compound  symmetry  case  method  remark  result
HfCaSi$_2$  Amm2, #38  -  rVV10  -  DOS at the Fermi level 0.420 states/eV per atom; Fermi velocity averaged over the Fermi surface 4.693 10⁵ m/s
Sn$_3$SiGeC$_3$  P3m1, #156  freestanding sheet, number of layers: 1  revPBE  -  DOS at the Fermi level 0.196 states/eV per atom
fluorite-type cobalt disilicide  -  -  r2SCAN  -  DOS at the Fermi level 0.321 states/eV per atom; Fermi velocity averaged over the Fermi surface 7.951 10⁵ m/s
ordered Cs$_{0.2}$K$_{0.8}$  C2/m, #12  (010) face, 11.0 Å thick  WC  doubtful  DOS at the Fermi level 0.850 states/eV per atom
TlAgTiMg  -  (110)-oriented film, about 10 Å thick, with lead in place of the outermost thallium  r2SCAN  doubtful  DOS at the Fermi level 0.632 states/eV per atom
Ag$_3$Li  P6$_3$/mmc, #194  (0001) face, 11.7 Å thick  r2SCAN  -  DOS at the Fermi level 0.395 states/eV per atom
TaSnSe4  P2/m  -  r²SCAN+rVV10  -  DOS at the Fermi level 0.467 states/eV per atom
CuSnO$_2$  P4mm, #99  freestanding sheet, 2 layers thick  r²SCAN+D3(BJ)-ATM  -  DOS at the Fermi level 0.209 states/eV per atom
Ag$_2$Pd  Immm, #71  (001) face, 17.3 Å thick  PBEsol  -  DOS at the Fermi level 0.286 states/eV per atom
NiPtGe$_2$  Pmn2$_1$, #31  (100) face, 7.3 Å thick  optB88-vdW  -  DOS at the Fermi level 0.468 states/eV per atom
SnTiS$_2$Se$_2$  Pm, #6  -  LDA  -  DOS at the Fermi level 0.218 states/eV per atom
ordered Sn$_{0.25}$Si$_{0.25}$Ge$_{0.5}$  P3m1, #156  -  r2SCAN  -  DOS at the Fermi level 0.017 states/eV per atom